* HfSi2C3 (Cmc21): PBEsol heat of formation -0.20 eV per atom
* InBN2 (Amm2): rev-vdW-DF2 heat of formation -0.24 eV per atom
* AgPbCr2F9 (C2/c): PBE+U heat of formation -2.70 eV per atom
* ordered InP0.375As0.625 (Amm2): PBEsol heat of formation -0.19 eV per atom
* Zr2S3Se (Imm2): PBE (remark: doubtful: it includes the strain energy of another functional's geometry) heat of formation -1.57 eV per atom
* ordered Hf0.25Zr0.75O2 (I-42m): SevenNet-0 (machine-learned potential) heat of formation -3.39 eV per atom
* SnGe2SiO8 (Cmm2): PBEsol heat of formation -1.94 eV per atom
* CeO2 (P42/mnm): r2SCAN (remark: doubtful: it includes the strain energy of another functional's geometry) heat of formation -3.55 eV per atom; vs experiment: CeO2 (Fm-3m): formation enthalpy = -1088.7 kJ/mol (298 K)